DFT results

When Ag2HgCl2Br2 (No. 5) is calculated with PBEsol, the mean atomic volume is 28.9 Å^3/atom.
We ran r²SCAN on K5NCl2 (No. 166) and found that its mean atomic volume is 30.5 Å^3/atom.